DFT results

RPBE ΔSCF on r²SCAN+rVV10 geometries run on clean Cu(100), surface Cu atom (bonded to 8 Cu, and to Sn of the adsorbate; level with the adsorbate-free surface's top heavy atom; one of 2 alike) beside reacted Sn(NMe2)4 (split into C6H18N3Sn (on Cu) and C2H6N (on Cu)), at a coverage of 0.99/nm² (remark: its lab check passed, but had no case like this; other products may be lower) finished: core-level Cu 2p3/2 binding energy (from the Fermi level, calibrated to one measured line) = 932.78 eV, core-level Cu 2p3/2 binding-energy shift (relative to the substrate's own line) = -0.03 eV